r2SCAN-D4/SMD//B3LYP-D4 run on Ge–Ge oxidation in Ge(GeH3)F2–GeH3 (Ge cluster model) by CH3CO3H(aq), 3 more waters included explicitly, 1 mol dm⁻³ etchant, oxidation proceeds stepwise (remark: this method missed its lab check; the change with temperature is unreliable; ωB97M-V's barriers for Ge and SiGe are far above those from measured etch rates) finished: log10 k (Eyring, per bond, k in s⁻¹, 80 °C, 1 M etchant) = 2.9
ωB97M-V/C-PCM//B3LYP-D4 run on breaking of the Si-N bond by NH2O⁻(aq) in SiN_x modeled as the cluster Si(NH2)2F-NHSiH3, associative pathway, 3 additional explicit waters, etchant concentration 1 mol/L (remark: this method missed its lab check; the change with temperature is unreliable; probably overstates the barrier, as another protonated group would leave first; ωB97M-V's Si-N barriers are far below those from measured etch rates) finished: log10 k (Eyring, per bond, k in s⁻¹, 80 °C, 1 M etchant) = 4.4
PBE0-D3(BJ)/SMD//B3LYP-D4 run on the aqueous oxidation of the Ge-Ge bond of Ge(GeH3)(SiH3)(OH)-GeH3 (a cluster model of SiGe) by H2O2, 3 further explicit waters, etchant at 1 mol/L, multistep oxidation (remark: this method missed its lab check; the change with temperature is unreliable; ωB97M-V's barriers for Ge and SiGe are far above those from measured etch rates) finished: log10 k (Eyring, per bond, k in s⁻¹, 80 °C, 1 M etchant) = -8.8
ωB97M-V/C-PCM//B3LYP-D4 run on aqueous cleavage of the Ge-O bond of Ge(OH)3-OSiH3 (a cluster model of SiGe's oxide) by H2O2 (keeping its O-O bond), associative pathway, 3 additional explicit waters, etchant concentration 1 mol/L (remark: this method missed its lab check; the change with temperature is unreliable) finished: log10 k (Eyring, per bond, k in s⁻¹, 80 °C, 1 M etchant) = 0.1
r2SCAN-D4/SMD//B3LYP-D4 run on aqueous Si–N bond cleavage in Si(NHSiH3)2(NH2)-NHSiH3 (Si3N4 cluster model) by H2O with the assistance of H3PO4, associative pathway, 3 additional explicit waters, etchant concentration 1 mol/L (remark: this method missed its lab check; the change with temperature is unreliable; probably overstates the barrier, as another protonated group would leave first; another path, with a much lower barrier, may be taken instead; ωB97M-V's Si-N barriers are far below those from measured etch rates) finished: log10 k (Eyring, per bond, k in s⁻¹, 80 °C, 1 M etchant) = 5.0, log10 k (Eyring, per bond, k in s⁻¹, 160 °C, 1 M etchant) = 5.6
LC-ωPBE-D3(BJ)/SMD//B3LYP-D4 run on the aqueous cleavage of the Si-N bond of Si(NHSiH3)3-NH2 (a cluster model of silicon nitride) by water (helped by H3PO4), 3 further explicit waters, etchant at 1 mol/L, associative path (remark: this method missed its lab check; the change with temperature is unreliable; ωB97M-V's Si-N barriers are far below those from measured etch rates) finished: log10 k (Eyring, per bond, k in s⁻¹, 80 °C, 1 M etchant) = 3.9, log10 k (Eyring, per bond, k in s⁻¹, 160 °C, 1 M etchant) = 5.5
ωB97M-V/C-PCM//B3LYP-D4 run on wet-etch step in which aqueous HCl breaks the Ge-O bond of Ge(GeH3)3-OH (a cluster representing germanium), 1 M pre-complexed etchant, +3 explicit H2O, direct reaction, no adduct formed (remark: this method missed its lab check; the change with temperature is unreliable) finished: log10(k_Eyring/s⁻¹) per bond at 80 °C with 1 mol/L pre-associated etchant = 5.5
r2SCAN-D4/SMD//B3LYP-D4 run on cleavage of the Si–O bond in the Zr silicate model cluster Si(OH)3-OZr(OH)3 by aqueous H3PO4, associative pathway, 3 additional explicit waters, etchant concentration 1 mol/L (remark: this method missed its lab check; the change with temperature is unreliable; the metal has fewer neighbors than in many solids, so may react far more easily than its film; the metal may hold too few waters; forms with a further bridge, which can be much lower, were left out) finished: log10 k (Eyring, per bond, k in s⁻¹, 80 °C, 1 M etchant) = 2.3, log10 k (Eyring, per bond, k in s⁻¹, 160 °C, 1 M etchant) = 4.2